Calculated properties

Q: What does PET-MAD-S 1.6+D3(BJ) (machine-learned potential) give for CaPS3 in C2/m?
A: The volume is 24.0 Å³ per atom.

Q: What does r²SCAN give for a substitutional zirconium impurity at the strontium site (Zr_Sr) in SrPt2Zn3 in No. 191 (1 in 6)?
A: The lattice constant a is 5.483 Å, the lattice constant c is 4.132 Å, the mean distance from the doped site to its 18 nearest neighbours is 3.266 Å and the change in volume per atom is -2.204 %.

Q: What does GGA-PBEsol give for CdZn3O4 in I-42m (remark: without LO-TO splitting)?
A: The top optical phonon is 519 cm⁻¹.

Task: estimate the GGA-PBEsol result for MgIn2 in No. 15.
Answer: volume 23.5 Å³ per atom

Task: estimate the r²SCAN result for Co2As in P-62m.
Answer: density of states within about 0.4 eV of the Fermi level 0.745 states/eV per atom, spin polarisation near the Fermi level -40.32 % and largest spin moment on one atom 1.423 μB

Q: What does r²SCAN give for Ga3Al19In2Sb24 in No. 157 (close pair)?
A: The interaction energy of the pair (negative for attraction) is 0.074 eV.

Task: estimate the PET-OMat-S (machine-learned potential) result for the (100) surface of CaPtAl in Pnma (7.1 Å film).
Answer: surface energy 1.09 J/m²

Task: estimate the TPSS result for Hf2Fe2IrRhAlIn in No. 24 (remark: doubtful: it includes the strain energy of another functional's geometry).
Answer: energy of formation -0.59 eV per atom

Q: What does PET-OMat-S (machine-learned potential) give for a substitutional bismuth impurity at the sulfur site (Bi_S) (site 1 of 3) in BeLa3AlS7 in No. 173 (1 in 28)?
A: The substitution energy is 4.37 eV.

Task: estimate the HISS result for a substitutional tin impurity at the vanadium site (Sn_V) in mcbirneyite (Cu3V2O8) (1 in 4).
Answer: calculated gap between filled and empty levels 1.863 eV, net spin moment of the cell 5 μB and largest spin moment on one atom 0.804 μB

Q: What does r²SCAN+SOC give for LaIr2B2C in No. 139?
A: The density of states within about 0.2 eV of the Fermi level is 0.385 states/eV per atom.

Task: estimate the r²SCAN result for BaCaZn2Sn2 in P-3m1.
Answer: density of states within about 0.2 eV of the Fermi level 0.157 states/eV per atom

Task: estimate the LDA result for ordered Sn0.6Si0.4 in No. 8.
Answer: density of states within about 0.4 eV of the Fermi level 0.126 states/eV per atom

Q: What does HSE give for BeZnGe2As4 in No. 82?
A: The volume is 21.2 Å³ per atom.

Task: estimate the GGA-PBEsol result for the (010) surface plane of Sc2InAl2N5 in No. 44 (6.6 Å film).
Answer: surface energy 1.08 J/m²

Q: What does rVV10 give for a substitutional bromine impurity at the sulfur site (Br_S) (site 2 of 8) in MoVSn2S8 in No. 156 (1 in 32)?
A: The substitution energy is -0.64 eV.